BaPr2NiO5 (space group Immm) | DFT (r2SCAN) | formation energy from the elements -2.9 eV/atom
Y2SiTe (space group R-3m) | DFT (r2SCAN) | formation energy from the elements -1.3 eV/atom
Pd3Te4 (space group C2/m) | DFT (r2SCAN) | formation energy from the elements -0.3 eV/atom
monoclinic ZrTiTe4 (space group No. 10) | r2SCAN+rVV10 | formation energy from the elements -0.9 eV/atom
hexagonal Nb3AlB8 (space group No. 191) | DFT (r2SCAN) | formation energy from the elements -0.6 eV/atom
Co6Ga19 (space group C2/m) | DFT (r2SCAN) | formation energy from the elements -0.1 eV/atom
ScNbNi6 (space group P63/mmc) | DFT (r2SCAN) | formation energy from the elements -0.4 eV/atom
tetragonal Ti2NbPd (space group No. 123) | DFT (r2SCAN) | formation energy from the elements -0.3 eV/atom
Mg3MoO6 (space group R3) | vdW-DF-cx | formation energy from the elements -2.5 eV/atom
cubic Mo2Co21B6 (space group No. 225) | DFT (r2SCAN) | formation energy from the elements -0.1 eV/atom
tetragonal AgCuAl2Te4 (space group No. 82) | r2SCAN+rVV10 | formation energy from the elements -0.4 eV/atom
La5PTe4 (space group I4/mmm) | DFT (r2SCAN) | formation energy from the elements -1.8 eV/atom